Computed values

According to HISS + transition-state theory with a kT/h prefactor, an N dangling bond (backed by two Si) near the interface of Si3N4 on Si(001) (1.6 Å into the amorphous Si3N4 from interface 1, total charge 0, reaction: N-H + H′2 → N-H′ + HH′) (remark: one path at one site in one model; an end point may not be fully relaxed; more than one step, with one saddle converged; not checked against measurements) has a common logarithm of the forward rate coefficient in s⁻¹, with zero-point correction, at 125 °C of -17.6, a common logarithm of the forward rate coefficient in s⁻¹, with zero-point correction, at 400 °C of -4.9, a log10 k_r (s⁻¹, ZPE-corrected, T = 125 °C) of -17.6 and a log10 k_r (s⁻¹, ZPE-corrected, T = 400 °C) of -4.9.